Simulation summary

Compound, Space group, Method, Remark, Result
Zr2AuCu, No. 25, PET-OMat-S (machine-learned potential), -, incompressibility 120 GPa
cesium tetrachlorozincate (Cs2ZnCl4), No. 139, BEEF-vdW, without LO-TO splitting, highest phonon wavenumber at q = 0 (without LO–TO splitting) 210 1/cm
Pt3Pd2, No. 164, EAM (force field), -, single-crystal elastic constant C44 49.86 GPa; Poisson's ratio (Voigt–Reuss–Hill average) 0.390; polycrystalline longitudinal elastic wave velocity vl 4.405 km/s; S-wave velocity of the polycrystalline material 1.867 km/s; Debye temperature from elastic constants 255.7 K
lithium zirconium chloride (Li2ZrCl6), No. 148, HISS+SOC, -, theoretical band gap 5.6 eV